{"compound": "CaRh2Ge2", "space_group": "P4/nmm", "system": "(100) surface, 8.4 Å film", "method": "r2SCAN", "mean distance to the nearest neighbour [Å]": 2.563, "distance between the film's outermost nuclei [Å]": 6.640, "shortest distance between two atoms [Å]": 2.397}
{"compound": "CaRhBi", "space_group": "Pnma", "system": "(100) surface, 3.6 Å film", "method": "HSEsol", "remark": "doubtful: this k-mesh is coarse for a metal", "ionization energy [eV]": 3.76}
{"compound": "RuPt", "space_group": "R-3m", "system": "(11-20) face, slab thickness = 8.1 Å", "method": "PBEsol", "work function [eV]": 5.06}
{"compound": "LaPt2AlSi", "space_group": "P4/nmm", "system": "neutral antisite Al on the Pt sublattice (AlPt) (5-fold site), 40-atom supercell, referenced to the pure elements", "method": "PBEsol", "defect formation energy [eV]": 1.73}
{"compound": "Ti2WNb2C5", "space_group": "R3m", "system": "Sn replacing Nb (SnNb) (site 2 of 2), substituted fraction x = 1/8", "method": "r2SCAN", "lattice constant a [Å]": 3.118, "lattice constant c [Å]": 38.21, "mean distance from the doped site to its 6 nearest neighbours [Å]": 2.261, "change in volume per atom [%]": 0.908}
{"compound": "PtPdTeSe3", "space_group": "Pc", "system": "neutral Pd interstitial, 24-atom cell", "method": "PBEsol", "largest shift of a host atom [Å]": 0.408}
{"compound": "AlIn3Ga6P10", "space_group": "P1", "method": "r²SCAN+D3(BJ)", "calculated band gap [eV]": 1.81}
{"compound": "Rb2Hg4ScAlTe8", "space_group": "P222", "method": "PBEsol", "volume [Å³/atom]": 36.5}
{"compound": "YPdAl", "space_group": "Pnma", "system": "neutral N interstitial, 24-atom cell", "method": "TM", "density of states within about 0.4 eV of the Fermi level [states/eV per atom]": 0.487}
{"compound": "Sr2Ta2O7", "space_group": "Cmcm", "system": "Y replacing Sr (YSr) (12-fold site), substituted fraction x = 1/8", "method": "PBEsol", "substitution energy [eV]": 0.63}
{"compound": "CsAlSe2", "space_group": "C2/c", "system": "(001) face, slab thickness = 11.1 Å", "method": "PBEsol", "surface energy [J/m2]": 0.47}
{"compound": "RbNaPtF6", "space_group": "P312", "system": "neutral Rb self-interstitial (Rb(i)), 27-site supercell", "method": "LDA", "net spin moment of the cell [μB]": 1, "largest spin moment on one atom [μB]": 0.206}
{"compound": "SrMg2Sn2", "space_group": "P4/nmm", "system": "neutral Mg vacancy (4-fold site), 30-atom cell", "method": "PBEsol", "density of states within about 0.4 eV of the Fermi level [states/eV per atom]": 0.323}
{"compound": "In2Ga2Al2N3AsP2", "space_group": "P1", "method": "LDA", "remark": "doubtful: it includes the strain energy of another functional's geometry", "energy of mixing from Ga4Al2N3AsP2 and In4Al2N3AsP2 in the R3 structure [meV/atom]": -48.33}
{"compound": "ZrNb2Mo2", "space_group": "Cmcm", "method": "PET-MAD-S 1.6 (machine-learned potential)", "energy of formation [eV/atom]": -0.04}
{"compound": "V2Pd5", "space_group": "C2/c", "system": "(100) face, slab thickness = 12.1 Å", "method": "r2SCAN", "work function [eV]": 4.35}